{"formula": "SnSi4C5", "sg": "#160", "case": "neutral H in an interstitial position (H_i), 30-atom cell", "xc": "PBE+D3(BJ)", "remark": "doubtful", "net spin magnetisation per cell [μB]": 0.000, "maximum spin magnetic moment on a single atom [μB]": 0.000}
{"formula": "Al3N2P", "sg": "#156", "case": "neutral Al-site vacancy (V_Al) (site 3 of 6), 36-atom cell, from the pure elements", "xc": "PET-OMat-S (machine-learned potential)", "ΔE_f [eV]": 5.1}
{"formula": "Sc2AlN3", "sg": "Immm", "case": "(001) surface, 13.7 Å film", "xc": "PBE", "E_vac − E_CBM [eV]": 2.7}
{"formula": "Al2AsSb(11-20) surface", "sg": "#156", "case": "12.5 Å film", "xc": "HSE06", "calculated energy gap [eV]": 1.6}
{"formula": "chalcopyrite MgSiAs2(110) surface", "case": "12.6 Å film", "xc": "HSE06@PBE", "E_vac − E_CBM [eV]": 4.0}
{"formula": "FeB-type HfSi", "sg": "Pnma", "case": "(100) surface, 10.2 Å film", "xc": "r2SCAN", "density of electronic states g(E) within roughly 0.2 eV on either side of the Fermi level [states/eV per atom]": 0.482}
{"formula": "BiY2O2", "sg": "#139", "case": "neutral C in an interstitial position (C_i), under -0.75% of biaxial strain in the (001) plane (on the ordered crystal's own axes), 25-atom cell, from the pure elements", "xc": "MACE-MPA-0 (machine-learned potential)", "ΔE_f [eV]": 2.9}
{"formula": "Nb2W2S5Te3", "sg": "Pm", "xc": "PBE+D3(BJ)", "remark": "doubtful: the average over energy may be far from the value at the Fermi level itself, and can even change the other way", "density of electronic states g(E) within roughly 0.4 eV on either side of the Fermi level [states/eV per atom]": 0.372}
{"formula": "AlI3O9", "sg": "#173", "xc": "SevenNet-0+D3(BJ) (machine-learned potential)", "volume [Å³/atom]": 14}
{"formula": "rutile SnO2(100) surface", "case": "9.7 Å film", "xc": "r2SCAN", "surface energy σ [J/m2]": 1.5}
{"formula": "HgCdSe2", "sg": "#115", "case": "under +0.5% of biaxial strain in the (001) plane", "xc": "LDA", "calculated HOMO-LUMO gap [eV]": 0.018}
{"formula": "MgCdCaO3", "sg": "C2/m", "xc": "r2SCAN", "relative permittivity ε_r (electronic contribution, averaged over directions)": 3.573, "zero-frequency electronic refractive index (directional average)": 1.890}
{"formula": "Al8NiCuMo2", "sg": "#123", "case": "neutral antisite Cu on the Mo sublattice (Cu_Mo) (next to 8 Al and 2 Cu), 24-atom cell", "xc": "PBEsol", "density of electronic states g(E) within roughly 0.4 eV on either side of the Fermi level [states/eV per atom]": 0.352}
{"formula": "AlCuNi", "case": "thin film exposing the (110) face, about 12 Å thick", "xc": "PBEsol", "density of electronic states g(E) within roughly 0.2 eV on either side of the Fermi level [states/eV per atom]": 0.449}
{"formula": "rock-salt NaI", "case": "neutral H in an interstitial position (H_i), 32-atom cell", "xc": "LDA", "net spin magnetisation per cell [μB]": 1, "maximum spin magnetic moment on a single atom [μB]": 0.503}
{"formula": "AlGa2In5Sb8", "sg": "#38", "case": "In-site Sn (Sn_In) (site 3 of 3), 20% Sn", "xc": "r2SCAN", "lattice parameter a [Å]": 4.591, "unit cell dimension b [Å]": 18.13, "c-axis lattice parameter [Å]": 12.82, "avg. dopant–NN distance (4 neighbors) [Å]": 2.877, "relative change in volume per atom [%]": 1.763}
{"formula": "AuPt(110) surface", "sg": "#123", "case": "12.1 Å film", "xc": "PBE", "WF [eV]": 5.5}
{"formula": "Ga6Te5Se", "case": "2D slab", "xc": "PBE", "remark": "doubtful", "E_vac − E_CBM [eV]": 3.8}
{"formula": "AlGa3N4(11-20) surface", "sg": "#156", "case": "7.9 Å film", "xc": "MACE-MPA-0 (machine-learned potential)", "surface energy σ [J/m2]": 1.7}
{"formula": "PbSnBa2O6", "sg": "#87", "xc": "PBE0@PBE", "remark": "doubtful: the k-points may have missed a band edge, or a crossing of bands", "calculated energy gap [eV]": 1.6}
{"formula": "SnPtS4", "sg": "P2/m", "case": "sheet, 1 layer", "xc": "PET-OMAD-S+D3(BJ) (machine-learned potential)", "cleaving energy [J/m2]": 0.6}
{"formula": "hexagonal GeO2(0001) surface", "case": "5.8 Å film", "xc": "HSE06@PBE", "E_vac − E_CBM [eV]": 5.8}
{"formula": "Na2PdC2", "sg": "P-3m1", "case": "Ir substituting for Pd, 1 in 6", "xc": "PBEsol", "calculated HOMO-LUMO gap [eV]": 0.000}
{"formula": "Ni2GeSi", "case": "(001) film, about 12 Å thick (on the ordered crystal's own axes), with Hf for the outermost Ge", "xc": "r2SCAN", "density of electronic states g(E) within roughly 0.2 eV on either side of the Fermi level [states/eV per atom]": 0.467}
{"formula": "Sc2SeTe2", "sg": "P-6m2", "case": "(11-20) surface, 6.5 Å film", "xc": "PET-OMat-S (machine-learned potential)", "surface energy σ [J/m2]": 0.5}
{"formula": "TaLi2SbO6(11-20) surface", "sg": "#148", "case": "10.4 Å film", "xc": "r2SCAN", "surface energy σ [J/m2]": 1.5}
{"formula": "CdAg5Mg4(110) surface", "sg": "#123", "case": "4.8 Å film", "xc": "r²SCAN+rVV10", "remark": "doubtful: it includes the strain energy of another functional's geometry", "surface energy σ [J/m2]": 1.0}
{"formula": "AlInAsSb(11-20) surface", "sg": "#156", "case": "6.5 Å film", "xc": "PBE", "surface energy σ [J/m2]": 0.5}
{"formula": "LiF", "sg": "Fm-3m", "case": "H substituting for F, 1 in 27", "xc": "SevenNet-0 (machine-learned potential)", "substitution energy [eV]": 4.9}
{"formula": "Sn3GeS6Se2", "sg": "#1", "xc": "PBEsol", "isotropic shear modulus μ (Hill approximation) [GPa]": 8.09, "isotropic Young's modulus in the Voigt–Reuss–Hill (VRH) scheme [GPa]": 20.37, "max. Γ phonon freq. (computed cell) [cm⁻¹]": 380.9, "enthalpy of mixing ΔH_mix from the C2 end members Sn2S3Se and Ge2S3Se [meV/atom]": -0.377, "Voigt-Reuss-Hill Poisson ratio ν_VRH": 0.259, "isotropic aggregate V_P [km s⁻¹]": 2.520}
{"formula": "Nb5TaC2N4", "sg": "#1", "case": "neutral N-site vacancy (V_N) (site 3 of 4), 24-atom cell", "xc": "SCAN", "density of electronic states g(E) within roughly 0.4 eV on either side of the Fermi level [states/eV per atom]": 0.332}
{"formula": "GaAlAs2", "sg": "#123", "xc": "RPBE", "compression modulus [GPa]": 73}